* Ca-doped wurtzite Zn0.67Mg0.33O with Ca on 16.7% of cation sites, fully relaxed Zn24Mg16Ca8O48 supercell, one special quasi-random structure: HSE06 on r2SCAN+rVV10 geometries (remark: this method missed its lab check) calculated band gap (counting any defect levels) 3.67 eV
* 180° (010) wall between ferroelectric domains of Pca21 orthorhombic HfO2, tetragonal distortion flipped, polar layers in registry (local Pbca), strain perpendicular to P of 0% along a, -3% along b: r2SCAN+rVV10 (remark: not checked against measurements) calculated band gap (of a single domain, on the supercell's k-mesh) 4.93 eV, calculated band gap (with the walls, on the supercell's k-mesh) 4.90 eV
* antipolar orthorhombic (Pbca) Hf0.5Zr0.5O2 with Ge on 3.12% of the cation sites and Ce on 3.12% of the cation sites, stress-free, one quasi-random Hf15Zr15GeCeO64 cell: DFT (LDA) (remark: not checked against measurements) calculated band gap (counting any defect levels) 2.23 eV
* wurtzite GaN with Ca on 8.33% of the cation sites and Nb on 4.17% of the cation sites, stress-free, one quasi-random Ga42Ca4Nb2N48 cell: HSE06 on r2SCAN+rVV10 geometries (remark: this method missed its lab check) calculated band gap (counting any defect levels) 2.84 eV
* wurtzite Zn0.67Mg0.33O with zirconium substituted on 2.08% of cation sites and a compensating cation-vacancy concentration of 2.08% of cation sites, fully relaxed Zn30Mg16ZrO48 supercell, one special quasi-random structure: HSE06 on r2SCAN+rVV10 geometries (remark: this method missed its lab check) calculated band gap (counting any defect levels) 3.13 eV
* polar orthorhombic ZrO2 (space group Pca2_1) with 3.12% of the cations replaced by La and 1.56% of the anions replaced by Cl, fully relaxed Zr31LaO63Cl supercell, one special quasi-random structure: HSE06 on r2SCAN+rVV10 geometries (remark: not checked against measurements) calculated band gap (counting any defect levels) 5.32 eV
* rocksalt MgO with 12 Mg replaced by Be in a supercell of 16 formula units, lowest-energy configuration in the search, zero-stress geometry, symmetry C2/m: DFT (LDA) (remark: not checked against measurements; the rock-salt cell is probably only metastable; the structure is a saddle, not a minimum) calculated band gap 6.25 eV
* AFE Pbca HfO2 containing substitutional C (1.56% of anion sites) and compensating O vacancies (1.56% of O sites), no applied stress or strain, modeled with a Hf32CO62 cell: HSE06 on r2SCAN+rVV10 geometries (remark: not checked against measurements) calculated band gap (counting any defect levels) 3.39 eV
* NaCl-type GaN with 25% Be and 25% Hf substitution on the cation sublattice, fully relaxed Ga24Be12Hf12N48 supercell, one special quasi-random structure: r2SCAN+rVV10 (remark: the same calculation in HSE06 missed its lab check) calculated band gap (counting any defect levels) 2.44 eV
* layered hexagonal (held flat) AlN with Mg on 12.5% of the cation sites and Zr on 12.5% of the cation sites, with the dopants confined to every second basal plane, no applied stress or strain, modeled with an Al36Mg6Zr6N48 cell: DFT (LDA) (remark: the same calculation in HSE06 missed its lab check) calculated band gap (counting any defect levels) 1.21 eV
* orthorhombic antipolar Hf0.5Zr0.5O2 (space group No. 61, Pbca) containing magnesium on 3.12% of its cation sites and charge-balancing oxygen vacancies on 1.56% of its O sites, εxx = εyy = +1% referred to the polar phase's (001) plane, this phase's own lowest-energy orientation, one SQS realization, Zr16Hf15MgO63: HSE06 on r2SCAN+rVV10 geometries (remark: not checked against measurements) calculated band gap (counting any defect levels) 5.46 eV
* orthorhombic antipolar HfO2 (space group No. 61, Pbca) containing indium on 6.25% of its cation sites and charge-balancing oxygen vacancies on 1.56% of its O sites, εxx = εyy = 0% referred to the polar phase's (111) plane, this phase's own lowest-energy orientation, one SQS realization, Hf30In2O63: HSE06 on r2SCAN+rVV10 geometries (remark: not checked against measurements) calculated band gap (counting any defect levels) 5.29 eV
* Pca2₁ HfO2 with 3.12% Be on cation sites, compensated by vacancies on 1.56% of O sites, Hf31BeO63 SQS (one configuration), (111) film strained biaxially by +2%, collective polarization reversal, o-t-o path: HSE06 on r2SCAN+rVV10 geometries (remark: the tetragonal structure is distorted) calculated band gap (at the transition state) 5.84 eV
* Sn-substituted perovskite SrHfO3 (6 Sn on Hf sites per 8 formula units), P-1, one SQS, σij = 0: DD-PBE0 on r2SCAN+rVV10 geometries (remark: not checked against measurements) calculated band gap 4.88 eV
* Pca2₁ Hf0.5Zr0.5O2 with 6.25% Ca on cation sites, compensated by vacancies on 3.12% of O sites, εxx = εyy = -2% referred to the polar phase's (111) plane, this phase's own lowest-energy orientation, one SQS realization, Hf15Zr15Ca2O62: DFT-r2SCAN (remark: not checked against measurements) calculated band gap (counting any defect levels) 4.06 eV
* Pca2₁ Hf0.5Zr0.5O2 with 12.5% Sc on cation sites, compensated by vacancies on 3.12% of O sites, (111) layer under equibiaxial strain of +2%, one Hf14Zr14Sc4O62 special quasi-random cell, domain-wall-free switching through Pbcm with oxygen displaced across the cation layers: HSE06 on r2SCAN+rVV10 geometries (remark: the polar phase is strongly distorted) calculated band gap (at the transition state) 5.10 eV